Computed values

| crystal | symmetry | method | result |
|---|---|---|---|
| Au3PtSc4 | Pmmm | r2SCAN meta-GGA | shortest Sc–Pt bond length 2.84 Å; shortest Sc–Au bond length 2.89 Å |
| GaMoVC | P-6m2 | r2SCAN meta-GGA | shortest V–C bond length 2.02 Å; shortest Mo–C bond length 2.11 Å; shortest V–Ga bond length 2.68 Å; shortest Mo–Ga bond length 2.75 Å |
| AgRaTeF | P4/nmm | r²SCAN+rVV10 | shortest Ra–F bond length 2.73 Å; shortest Ag–Te bond length 2.89 Å |
| HgMg3Cl8 | R-3m | r²SCAN+rVV10 | shortest Mg–Cl bond length 2.51 Å; shortest Hg–Cl bond length 2.65 Å |